Computed values

Within r2SCAN+rVV10, antipolar o-Hf₀.₇₅Zr₀.₂₅O₂ (Pbca) with 3.12% Sr cation substitution compensated by 1.56% vacancies on the O sublattice (stress-free, one quasi-random Hf23Zr8SrO63 cell) is found to have a CN_eff(Sr) of 6.3, an average bond length of Sr of 2.450 Å, a CN_eff(Hf) of 6.7, an average bond length of Hf of 2.130 Å, a CN_eff(Zr) of 6.6 and an average bond length of Zr of 2.143 Å. the polar Pca2₁ phase of HfO₂ with 6.25 cat.% Sr and compensating vacancies on 3.12% of O sites (clamped to the polar phase's (001) plane at +2% biaxial strain, in its own lowest orientation, one quasi-random Hf30Sr2O62 cell) was studied in r2SCAN+rVV10, where its CN_eff(Sr) equals 6.1, its average bond length of Sr equals 2.459 Å, its CN_eff(Hf) equals 6.4, its average bond length of Hf equals 2.129 Å, its CN_eff(O) equals 3.2 and its average bond length of O equals 2.132 Å.